Computed values

| Compound | Method | Remark | Rate per path of descending the step by exchange (25 °C) [s⁻¹] | Rate per path of descending the step by exchange (100 °C) [s⁻¹] | Rate per path of descending the step by exchange (250 °C) [s⁻¹] | Rate per path of descending the step by exchange (400 °C) [s⁻¹] |
|---|---|---|---|---|---|---|
| a single Mg adatom at an A step (with a square microfacet) of Co(0001) | transition-state theory on RPBE | the same calculation in r2SCAN+rVV10 missed its lab check on barriers; the prefactor is assumed, and may be tenfold off | 0.018 | 11 | 17000 | 960000 |
| a single Sb adatom at an A step (with a square microfacet) of Rh(111) | transition-state theory on PBEsol | the same calculation in r2SCAN+rVV10 missed its lab check on barriers; the prefactor is assumed, and may be tenfold off | 7.4 | 1500 | 610000 | 1.7e+07 |
| a single Hf adatom at a close-packed step of Ir(100) | transition-state theory on r²SCAN+rVV10 | this method missed its lab check on barriers; the prefactor is assumed, and may be tenfold off | 1.8e-14 | 3.2e-09 | 0.0029 | 6.0 |
| isolated Ir adatom at the A-type step (square microfacet) of Re(0001) | transition-state theory on RPBE with r²SCAN+rVV10's prefactor | the same calculation in r2SCAN+rVV10 missed its lab check on barriers; the prefactor is assumed, and may be tenfold off | 0.040 | 24 | 35000 | 2e+06 |